Computed values

tetragonal Ce2MnRuSi2 (space group P-4m2, No. 115) was studied in PBEsol+SOC, where its electronic density of states near the Fermi level (within about 0.2 eV) equals 1.767 states/eV per atom.
Within r2SCAN meta-GGA, tetragonal ditungsten boride (space group I4/mcm, No. 140) (+5.4% shear strain between [001] and [100]) is found to have an electronic density of states near the Fermi level (within about 0.2 eV) of 0.501 states/eV per atom, a total energy per atom referenced to zero strain of 18.57 meV per atom and a stress in shear of 9.001 GPa.
Within WC, monoclinic La3Cu2Ge4 (space group C2/m, No. 12) (+2.4% uniaxial strain along [100]) is found to have an electronic density of states near the Fermi level (within about 0.2 eV) of 0.449 states/eV per atom.
Ru4Ni5Pt (space group Amm2) was studied in r2SCAN meta-GGA, where its electronic density of states near the Fermi level (within about 0.2 eV) equals 1.309 states/eV per atom.